| crystal | space group | system | method | remark | result | expt. |
|---|---|---|---|---|---|---|
| Zr4RhGa | I422 | neutral Rh vacancy, 24-atom cell | PBEsol+DMFT | - | largest long-lived d-shell local moment in the paramagnetic state 0.000 Bohr magnetons; highest instantaneous on-site magnetic moment of the d electrons 1.227 Bohr magnetons | - |
| CuAg2Mg | - | (110)-oriented film, about 11 Å thick, with Cd for the outermost Ag | r2SCAN meta-GGA | doubtful | work function φ 4.22 eV | - |
| NbHf4CN4 | R3m | neutral interstitial H atom, 30-atom cell | DFT (PBEsol) | doubtful: it relaxed to a cell whose proportions differ from the given one's by over 8% | N(E) within ~0.4 eV of E_F 0.296 states/eV per atom | - |
| Bi2InPd6 | - | (10-10)-oriented film, about 13 Å thick (on the ordered crystal's own axes), with Ni for the outermost Pd | HSE06 hybrid DFT | - | work function φ 4.33 eV | - |
| diamond cubic Si(311) surface | Fd-3m | 6.6 Å film, hydrogen-capped | HISS | - | calculated E_g^dir 3.032 eV | bulk Si (diamond, Fd-3m): smallest direct gap = 3.4 eV (approximate) |
| In3AlSe6 | Cm | Hg substituting for In (4-fold site), 1 in 12 | TASK | - | maximum spin magnetic moment on a single atom 0.138 Bohr magnetons | - |
| Ti2HfC2N(11-20) surface | P3m1 | 9.3 Å film | DFT (PBEsol) | - | work function φ 3.65 eV | - |
| La6P5S | C2/m | neutral vacant P site (site 3 of 3), 36-atom cell | r2SCAN meta-GGA | - | N(E) within ~0.4 eV of E_F 0.332 states/eV per atom | - |
| AgF2 | I4/mcm | (100) surface, 8.3 Å film | r2SCAN meta-GGA | - | average nearest-neighbour interatomic distance 2.018 angstrom; height difference between the highest and lowest nuclei in the film 7.326 angstrom; minimum atomic pair distance r_min 1.956 angstrom | - |
| Mo2Nb4SiGe3 | Amm2 | - | SCAN | doubtful: it includes the strain energy of another functional's geometry | enthalpy of formation -0.42 eV atom⁻¹ | - |
| NaPSe3 | C2/m | (010) surface, 15.3 Å film | r2SCAN meta-GGA | - | conduction band minimum below the vacuum level 3.26 eV | - |
| α-CaH2 | - | neutral interstitial He atom, 24-atom cell, Ca-rich | MACE-MPA-0 (machine-learned potential) | - | formation energy 0.31 eV | - |
| CaSb(10-10) surface | P63/mmc | 12.3 Å film | PET-MAD-S 1.6 (machine-learned potential) | doubtful: the cells may differ in a second way, such as a distortion that only some of them made, so their differences needn't come from the stated change | surface energy 0.57 J m-2 | - |
| Zn8SeTe7 | Pmm2 | - | r2SCAN meta-GGA | - | median photon energy hν for optical transitions 4.948 eV | - |
| Zn2SiO4 phase II | - | Sn at the Zn position, 1 in 8 | HSE06 hybrid DFT | doubtful: it includes the strain energy of another functional's geometry | substitution energy 2.35 eV | - |
| Ni3Pd | R-3m | - | r2SCAN meta-GGA | - | single-crystal elastic constant C12 150.5 GPa; single-crystal elastic constant C13 125.4 GPa; single-crystal elastic constant C33 352.2 GPa; single-crystal elastic constant C44 78.43 GPa; maximum spin magnetic moment on a single atom 0.867 Bohr magnetons; ν_H 0.313 | - |
| Cu3Au-type Pt3Cr | - | Hf at the Cr position, 1 in 8 | DFT (PBEsol) | - | N(E) within ~0.4 eV of E_F 1.033 states/eV per atom; spin polarization near the Fermi level 59.68 %; total magnetic moment per cell 18.76 Bohr magnetons; maximum spin magnetic moment on a single atom 2.811 Bohr magnetons | - |
| Ca5Ba4 | I4/mmm | Sr at the Ba position, 1 in 12 | HSE12 | - | N(E) within ~0.4 eV of E_F 1.075 states/eV per atom | - |
| YPdAs | P63mc | (11-20) surface, 8.6 Å film | HSE06 hybrid DFT | - | calculated E_g 0.63 eV | - |
| CuSO4 | P21/m | two-dimensional (2D) nanosheet, 1 layer | rVV10 | not the ground state; doubtful | hole conductivity effective mass (directional harmonic mean) 2.573 m_e | - |
| MgSiO3 post-perovskite | Cmcm | Rh at the Mg position, 1 in 12 | DFT (PBEsol) | - | total magnetic moment per cell 1 Bohr magnetons; maximum spin magnetic moment on a single atom 0.649 Bohr magnetons | - |
| Sr2Zn3Al5 | P-4m2 | neutral Al-on-Zn antisite (4-fold site), 30-atom cell, from the pure elements | MS1 | doubtful: it includes the strain energy of another functional's geometry | formation energy -0.21 eV | - |
| Ga3AgPt4Ca2 | P-4m2 | Al at the Ga position (5-fold site), 1 in 12 | r2SCAN meta-GGA | - | N(E) within ~0.4 eV of E_F 0.344 states/eV per atom | - |
| Pt3Al | P4/mbm | Hf substituting for Al, 1 in 8 | PET-OMat-S (machine-learned potential) | - | substitution energy -1.53 eV | - |
| CaSiN2 | I-42d | (110) surface, 5.5 Å film | HSE06 hybrid DFT | - | average nearest-neighbour interatomic distance 1.866 angstrom; height difference between the highest and lowest nuclei in the film 4.360 angstrom; minimum atomic pair distance r_min 1.636 angstrom | - |
| MnCaOS | Cmc21 | - | PET-OMat-S (machine-learned potential) | not the ground state; without LO-TO splitting | highest Γ-point phonon frequency 494 1/cm | - |
| Cu4Co3(010) surface | Imm2 | 8.9 Å film | r2SCAN meta-GGA | - | total magnetic moment per atom 0.80 μ_B/atom | - |
| Mo4W2TaTi2 | C2/m | - | DFT (PBEsol) | - | N(E) within ~0.2 eV of E_F 0.721 states/eV per atom; VRH shear modulus G 95.45 GPa; Hill-averaged Young's modulus 252.1 GPa; ν_H 0.321; polycrystalline longitudinal sound velocity 5.458 km s⁻¹; transverse elastic wave velocity in the polycrystal 2.805 km s⁻¹ | - |
| VNbTa2O10 | P-4m2 | - | r2SCAN meta-GGA | doubtful | CBM effective mass 0.74 m_e | - |
| Sn6S5 | C2/m | - | WC | - | N(E) within ~0.4 eV of E_F 0.278 states/eV per atom | - |
| CuPt5P | P4/mmm | neutral antisite Cu on the Pt sublattice (11-fold site), 28-atom cell | DFT (PBEsol) | - | N(E) within ~0.4 eV of E_F 0.719 states/eV per atom | - |
| IrTi | - | (010)-oriented film, about 8 Å thick ({110} on the underlying tetragonal axes), with Ni for the outermost Ir | MS-PBEl | - | N(E) within ~0.2 eV of E_F 1.411 states/eV per atom | - |